1. Sr2Sn3O8 (P63mc): DFT-r2SCAN position of the strongest Raman peak 632 cm⁻¹, area % of the strongest Raman peak 22, Raman scattering efficiency of the most intense mode 38 ×10⁻⁹ per cm per sr, total Raman scattering efficiency S 170 ×10⁻⁹ per cm per sr, average electronic dielectric constant 3.40